Calculated properties

When indium aluminum phosphide (In5AlP6) (P-4m2, tetragonal) ([001] axis strained uniaxially by -2.4%) is calculated with HSE06@PBE, the computed minimum direct band gap is 1.500 eV.